{"formula": "hexagonal Ca₂LiAsSe", "sg": "No. 194", "xc": "r²SCAN+rVV10", "shear modulus [GPa]": 39, "E-modulus [GPa]": 93}
{"formula": "orthorhombic AsO₂", "sg": "No. 62", "xc": "r²SCAN+rVV10", "shear modulus [GPa]": 23, "E-modulus [GPa]": 59}
{"formula": "orthorhombic Ga₃ZnNi₄", "sg": "No. 65", "xc": "r²SCAN", "shear modulus [GPa]": 47, "E-modulus [GPa]": 130}
{"formula": "trigonal AlGa₂Pd₂", "sg": "No. 164", "xc": "r²SCAN", "shear modulus [GPa]": 52, "E-modulus [GPa]": 138}
{"formula": "SnZr₃C₂ MAX phase", "xc": "r²SCAN", "shear modulus [GPa]": 108, "E-modulus [GPa]": 263}
{"formula": "orthorhombic NiY₂Si₃", "sg": "No. 59", "xc": "r²SCAN", "shear modulus [GPa]": 69, "E-modulus [GPa]": 171}
{"formula": "triclinic CrC₁₆S₇F₄₈", "sg": "No. 1", "xc": "r²SCAN+rVV10", "shear modulus [GPa]": 5, "E-modulus [GPa]": 12}
{"formula": "trigonal Zn₉Ir₁₅Co₈", "sg": "No. 156", "xc": "r²SCAN", "shear modulus [GPa]": 119, "E-modulus [GPa]": 307}